{"compound": "α-cristobalite SiO2(101) slab bearing 4.9 single silanols (≡Si-OH) per square nanometer of surface", "system": "band of the O-H stretch of hydrogen-bonded OH bonded to Si (one mode per cell) at the reacting site after the step O-HfCl3* + H2S → O-HfCl2(SH)* + HCl (earlier: HfCl4 binds at O-H and loses Cl as HCl), 1.6 nm² supercell", "method": "r2SCAN+rVV10", "remark": "not checked against measurements; the product may have lower forms", "per-cell infrared absorption intensity for light polarized normal to the surface [km/mol]": 220}